Calculated properties

Q: What does r²SCAN give for a neutral Al monovacancy (v_Al) in orthorhombic V7Al (space group Cmmm) (32 atoms per supercell)?
A: The density of states N(E) averaged over approximately EF ± 0.4 eV is 1.202 states/eV per atom.

Q: What does r²SCAN give for tetragonal Sc3Ir2Ni (space group P4/mmm)?
A: The density of states N(E) averaged over approximately EF ± 0.2 eV is 0.420 states/eV per atom.

Q: What does PBEsol give for tetragonal IrAgCu6 (space group P4/mmm)?
A: The density of states N(E) averaged over approximately EF ± 0.4 eV is 0.624 states/eV per atom.

Task: estimate the PET-OMAD-S (machine-learned potential) result for a vanadium atom occupying a W lattice site in monoclinic WAs2 (space group C2/m) (1 out of 12).
Answer: ΔE_sub -1.23 eV

Q: What does LDA give for a neutral Zr antisite on the Ag site (Zr_Ag) (site 2 of 2) in triclinic Cs2Ag2ZrS3Se (space group P1) (36 atoms per supercell)?
A: The total magnetic moment per cell is 0.988 Bohr magnetons and the largest on-site spin moment is 0.447 Bohr magnetons.

Q: What does MACE-MPA-0 (machine-learned potential) give for monoclinic Y8FeGa2 (space group C2/m) (remark: without LO-TO splitting)?
A: The ω_max(Γ) is 158 cm^-1.

Task: estimate the PBEsol result for Ga substituting for Si in Zn2SiO4-V (space group Imma) (1 in 4) (remark: doubtful).
Answer: total magnetic moment per cell 0.495 Bohr magnetons and largest on-site spin moment 0.076 Bohr magnetons

Q: What does r²SCAN+rVV10 give for orthorhombic NbMoSe3Te (space group Pmn21)?
A: The density of states N(E) averaged over approximately EF ± 0.4 eV is 0.613 states/eV per atom.

Task: estimate the BEEF-vdW result for the (010) face of orthorhombic La2YRhPd2Sn3 (space group Amm2) (19.6 Å thick) (remark: doubtful: it includes the strain energy of another functional's geometry).
Answer: surface energy σ 1.08 J m-2

Q: What does HSE06 give for the (010) face of monoclinic La4Bi2AsN2 (space group C2/m) (8.3 Å thick)?
A: The IP is 3.04 eV.

Task: estimate the r²SCAN result for Pd substituting for Te (6-fold site) in Te4O9 (space group R-3) (1 in 8).
Answer: total magnetic moment per cell 2 Bohr magnetons and largest on-site spin moment 0.263 Bohr magnetons

Task: estimate the HISS result for Pd substituting for Al in Nb2AlC MAX phase (space group P63/mmc) (1 in 8).
Answer: density of states N(E) averaged over approximately EF ± 0.4 eV 0.331 states/eV per atom

Q: What does r²SCAN give for a Cu atom occupying a Zn lattice site (Cu_Zn) (10-fold site) in monoclinic LaNi4Zn8 (space group C2/m) (1 out of 16)?
A: The lattice constant a is 9.929 Å, the cell parameter along the b axis is 8.578 Å, the c-axis length is 4.991 Å, the average of the 10 shortest interatomic distances from the doping site is 2.608 Å and the relative change in mean atomic volume is -0.660 %.

Q: What does LDA give for the (010) face of orthorhombic K2PdS2 (space group Cmc21) (17.2 Å thick)?
A: The IP is 3.38 eV.

Q: What does r²SCAN+D3(BJ) give for trigonal Zr2Ta2Se7S (space group P-3m1) (middle impurity pair) (remark: doubtful: the cell, or its vacuum, may be too small for this result)?
A: The defect pairing energy (negative when pairing is favourable) is 0.022 eV.

Q: What does optB86b-vdW give for the (100) face of tetragonal SrPdAl3 (space group I4mm) (10.8 Å thick)?
A: The work function Φ is 3.88 eV.